With r2SCAN+rVV10, we obtain for tetragonal CuCd2AlSe4 (I-4, no. 82) a formation energy of -0.73 eV per atom. Calculations on Ca3Hg (Pnma) with r2SCAN+rVV10 yield a formation energy of -0.34 eV per atom. Experiment gives it a formation enthalpy of -118 kJ/mol (298 K, Knudsen effusion mass spectrometry). Calculations on orthorhombic Zn2PN3 (Cmc21, no. 36) with r2SCAN yield a formation energy of -0.54 eV per atom. Calculations on cubic silver tetracyanoborate (P-43m, no. 215) with HSE06 yield a formation energy of 0.31 eV per atom. With r2SCAN, we obtain for monoclinic samarium molybdate a formation energy of -2.72 eV per atom. Experimentally, Sm2Mo3O12 (orthorhombic, Pba2) has a formation enthalpy of -4276 kJ/mol. Calculations on monoclinic MgScAlO4 (P2/m, no. 10) with HSE06 yield a formation energy of -3.25 eV per atom. With r2SCAN, we obtain for hexagonal TbPt2Sn (P63/mmc, no. 194) a formation energy of -1.09 eV per atom. Calculations on tetragonal Gd4Te7 (P-4m2, no. 115) with r2SCAN yield a formation energy of -1.47 eV per atom. Calculations on MgIn2GeN4 (I-42m) with r2SCAN yield a formation energy of -0.38 eV per atom. Calculations on monoclinic Ca3Mo2O7 (Cc, no. 9) with r2SCAN+U yield a formation energy of -2.74 eV per atom. With r2SCAN, we obtain for orthorhombic CoHf6N4 (Cmcm, no. 63) a formation energy of -1.50 eV per atom. Calculations on hexagonal CaIn2Sb2 (P63/mmc, no. 194) with r2SCAN+rVV10 yield a formation energy of -0.57 eV per atom. Calculations on orthorhombic Ta3B4 (Immm, no. 71) with r2SCAN yield a formation energy of -0.83 eV per atom. With r2SCAN, we obtain for trigonal Mg2ZnAs2 (P3m1, no. 156) a formation energy of -0.60 eV per atom. Calculations on cubic Tl3TaTe4 (I-43m, no. 217) with r2SCAN+rVV10 yield a formation energy of -0.36 eV per atom. Calculations on monoclinic Ag2ZrTe3 (C2/m, no. 12) with r2SCAN+rVV10 yield a formation energy of -0.56 eV per atom. Calculations on tetragonal MgPd2Cu (I4/mmm, no. 139) with r2SCAN yield a formation energy of -0.48 eV per atom. Calculations on monoclinic Na2ZrTe3 (C2/m, no. 12) with r2SCAN yield a formation energy of -1.14 eV per atom. Calculations on orthorhombic Rh4Ge (Cmmm, no. 65) with r2SCAN yield a formation energy of -0.09 eV per atom. Calculations on NbMnGe (P-62m) with r2SCAN yield a formation energy of -0.43 eV per atom. With r2SCAN+U, we obtain for anatase TiO2 (I41/amd) a formation energy of -3.30 eV per atom. In experiments on it, the formation enthalpy is -939.7 kJ/mol (anatase, 298 K). Calculations on hexagonal EuGdPd2P2 (P63/mmc, no. 194) with r2SCAN yield a formation energy of -1.29 eV per atom. Calculations on tetragonal Hg4BeSe5 (I-4, no. 82) with HSE06 yield a formation energy of -0.42 eV per atom. Calculations on orthorhombic Ca3Ga4O9 (Cmm2, no. 35) with r2SCAN yield a formation energy of -2.57 eV per atom.